DFT results

With r2SCAN+rVV10, we obtain for KRe4O8F13 [C2] an average K Bader charge of 0.92 e, an average Re Bader charge of 3.21 e, an average O Bader charge of -0.69 e and an average F Bader charge of -0.63 e. With DFT (r2SCAN), we obtain for tetragonal Ba2 In1 Zn1 [P4/mmm] an average Ba Bader charge of 1.09 e, an average Zn Bader charge of -0.92 e and an average In Bader charge of -1.27 e. With DFT (r2SCAN), we obtain for hexagonal Ca1 Ga1 Pd2 [P6<sub>3</sub>/mmc] an average Ca Bader charge of 1.41 e, an average Pd Bader charge of -0.84 e and an average Ga Bader charge of 0.27 e. Calculations on trigonal Cu1 P1 Zn1 [P3m1] with DFT (r2SCAN) yield an average Cu Bader charge of 0.21 e, an average Zn Bader charge of 0.64 e and an average P Bader charge of -0.85 e. Calculations on orthorhombic Br4 In1 Sn1 Tl1 [Cmcm] with r2SCAN+rVV10 yield an average Tl Bader charge of 0.74 e, an average In Bader charge of 0.76 e, an average Sn Bader charge of 1.18 e and an average Br Bader charge of -0.67 e. With DFT (r2SCAN), we obtain for monoclinic ordered Hf<sub>0.5</sub>Zr<sub>1.5</sub>S<sub>3</sub> [C2/m] an average Hf Bader charge of 2.07 e, an average Zr Bader charge of 1.90 e and an average S Bader charge of -1.30 e. Calculations on monoclinic Cu6 Mn1 Zn1 [C2/m] with DFT (r2SCAN) yield an average Mn Bader charge of 0.68 e, an average Cu Bader charge of -0.15 e and an average Zn Bader charge of 0.23 e. With DFT (r2SCAN), we obtain for monoclinic Ca2 N2 O11 Ti6 [Cm] an average Ca Bader charge of 1.66 e, an average Ti Bader charge of 2.25 e, an average O Bader charge of -1.26 e and an average N Bader charge of -1.52 e.